compound	space group	system	theory	remark	result
a-GaZnO (Ga:Zn = 1:1)	-	H atom (neighbours Zn at 1.58 Å (which has 3 O); nearest O at 2.48 and 2.55 Å) at interstitial H (charge -1; as H on metal; nearest metals Zn at 1.6 Å, Ga at 2.2 Å, Ga at 2.4 Å, Ga at 2.9 Å and Ga at 3.0 Å)	HSE06 on r2SCAN geometries	such values missed their lab check, which had only other elements; a learned potential made the glass; usually not the lowest form at this charge	²H quadrupolar coupling constant (C_Q) 0.067 MHz; EFG asymmetry parameter η 0.24
CHCHCC* dissociation to CCHCC* + H* on Si-terminated PtSi(011) (cell axes ordered b < a < c)	-	-	optB88-vdW//rev-vdW-DF2	the same calculation in rev-vdW-DF2 missed its lab check	forward activation barrier from the adsorbed reactant 1.89 eV
C	Fd-3m	Si migration by the interstitial mechanism, path: the lowest for long-range travel, charge 0	DFT (r2SCAN)	a change of spin could lower the barrier	migration energy ΔE_m 6.62 eV
amorphous In-Ga-Zn-O (In:Ga:Zn = 1:1:4)	-	In atom (neighbours O at 2.13, 2.14, 2.18, 2.25, 2.30 and 2.64 Å; nearest metal Zn at 2.88 Å; 4.76 Å from the defect) at an O vacancy (charge +1; the missing O was bonded to 1 Ga and 2 Zn; nearest metals Zn at 1.8 Å, Ga at 1.9 Å, Zn at 2.3 Å, Zn at 3.5 Å and Zn at 3.6 Å)	DFT (r2SCAN)	a learned potential made the glass; this form is never the stable one in HSE06	s-orbital spin population in the atom's PAW sphere 0.001 electrons; atomic p spin population (PAW sphere) 0.000 electrons; spin-up minus spin-down d occupation in the atom's PAW sphere 0.000 electrons